Cd4Te2SeS (I-42m, #121)
functional: AMSET without the carriers' screening of phonons (r2SCAN's bands fitted to HSE06's, with spin-orbit coupling)
μp at 600 K from AMSET: 20 cm2/V·s
(S²σ)_max for hole doping (AMSET, T = 600 K): 7.8 μW/(cm K²)
Seebeck coefficient calculated with AMSET at 600 K and a hole concentration of 10¹⁹ cm⁻³: 341 uV/K
ZT_max (p-type, T = 600 K, κph assumed): 0.32
μh (AMSET, 600 K, second-best axis): 24 cm2/V·s
intrinsic hole–polar-phonon scattering rate at 600 K: 126.5 per ps

Rb2Sn2S3 (P21/c, #14), temperature: 600, bands: hse06, carriers: holes, doping: 19
functional: AMSET without the carriers' screening of phonons (r2SCAN's bands fitted to HSE06's, with spin-orbit coupling)
μp at 600 K from AMSET: 0.0 cm2/V·s
μh (AMSET, 600 K, second-best axis): 0.0 cm2/V·s
ratio of POP to total scattering rate for holes in the pristine crystal at T = 600 K: 94 %
intrinsic hole–polar-phonon scattering rate at 600 K: 1056.8 per ps
μh (p = 10¹⁹ cm⁻³, 600 K, AMSET): 0.0 cm2/V·s
AMSET electrical conductivity at 600 K for a hole concentration of 10¹⁹ cm⁻³: 1 S/cm

AgMg2GaS4 (I-42m, #121), temperature: 600, carriers: holes, doping: 19
functional: AMSET, without screening, in r2SCAN with spin-orbit coupling
μp at 600 K from AMSET: 1 cm2/V·s
Seebeck coefficient calculated with AMSET at 600 K and a hole concentration of 10¹⁹ cm⁻³: 597 uV/K
(S²σ)_max for hole doping (AMSET, T = 600 K): 4.1 μW/(cm K²)

MgCdTe2 (P-4m2, #115)
functional: AMSET without the carriers' screening of phonons (r2SCAN's bands fitted to HSE06's, with spin-orbit coupling)
μp at 600 K from AMSET: 13 cm2/V·s
(S²σ)_max for hole doping (AMSET, T = 600 K): 9.8 μW/(cm K²)
Seebeck coefficient calculated with AMSET at 600 K and a hole concentration of 10¹⁹ cm⁻³: 413 uV/K
ZT_max (p-type, T = 600 K, κph assumed): 0.43
μh (AMSET, 600 K, second-best axis): 13 cm2/V·s
intrinsic hole–polar-phonon scattering rate at 600 K: 167.5 per ps